DFT results

[r²SCAN+rVV10] Cs4CrP2Cl (I4/m, No. 87) (remark: the magnetic order is undecided): largest local moment = 2.99 Bohr magnetons, magnetisation μ_0M = 0.13 T, modulus of the electron spin polarization P(E_F) = 100 %, energetic preference for ferromagnetism over the lowest-lying alternative ordering = 2.3 meV per magnetic atom
[r2SCAN meta-GGA] Mn2Be17 (C2/m, No. 12): largest local moment = 3.07 Bohr magnetons, magnetisation μ_0M = 0.38 T, modulus of the electron spin polarization P(E_F) = 19 %, energetic preference for ferromagnetism over the lowest-lying alternative ordering = 55 meV per magnetic atom
[r2SCAN meta-GGA] LiMn3N (Pm-3m): largest local moment = 3.24 Bohr magnetons, magnetisation μ_0M = 0.00 T, modulus of the electron spin polarization P(E_F) = 0.0 %, energetic preference for ferromagnetism over the lowest-lying alternative ordering = -38 meV per magnetic atom
[r²SCAN+rVV10] FeRe2O8 (C2/m): largest local moment = 3.49 Bohr magnetons, magnetisation μ_0M = 0.29 T, modulus of the electron spin polarization P(E_F) = 100 %, energetic preference for ferromagnetism over the lowest-lying alternative ordering = 0.0 meV per magnetic atom